Computed values

Compound	Case	Functional	Remark	B(attacked)–N(leaving) distance [angstrom]	Interatomic distance from the attacked B center to the O of the reacting molecule [angstrom]	Separation between the incoming molecule's O and the transferred H [angstrom]	N(leaving)–H(transferred) distance [angstrom]
H-containing amorphous SiBCN (8 at.% H, simulated as Si<sub>28</sub>B<sub>24</sub>N<sub>54</sub>C<sub>8</sub>H<sub>10</sub>)	reaction B-N + CH3OH → B-OCH3 + H-N of one molecule with one B-N bond, at one 1.46 Å bond picked for a low transition state, with the attacked B bonded to 2 N and 1 C, and the leaving N to 1 B and 2 Si at angles of 109° and 114° to the bond, in the product	r2SCAN+rVV10	the glass is a bond-switching model; the attacked bond doesn't fully break	1.72	1.44	2.35	1.03